crystal; space group; method; lattice parameter a [Å]; length of lattice vector b [Å]; lattice parameter c [Å]; crystal density [g/cm^3]; average nearest-neighbor distance [Å]; minimum first-shell coordination distance d_min of Au [Å]
La2IrAuSi2; Imm2; DFT (PBEsol); 4.228; 4.262; 14.59; 9.135; 2.652; 2.488